Cu4ZrSe4 [#121] by r²SCAN -> first-step mass loss due to Se release 11.9 %
Cu2Al2Se3S [#5] by r²SCAN -> first-step mass loss due to Se release 13.2 %
Ag2MgSiSe3S [#7] by r²SCAN -> first-step mass loss due to Se release 14.7 %